## Cr4CoGaS8 (F-43m)
DFT-PBEsol results
remark: doubtful
volume per atom: 16 Å^3/atom